Calculated properties

Within N12-SX, magnesium boronitride in No. 123 (under biaxial strain of -3% in the (001) plane, other dimensions fixed) is found to have a calculated smallest direct gap of 1.881 eV.
Within CAM-B3LYP+SOC, Hg2 S1 Se3 Te2 in No. 8 (-1.5% equibiaxial strain in (001)) is found to have a calculated smallest direct gap of 3.422 eV.
Within HSE06, YScN2 in Cmmm is found to have a heat of formation of -1.89 eV/atom.
Pb1 S1 Se4 Zn4 in No. 119 was studied in WC, where its mean atomic volume equals 24.9 A^3/atom.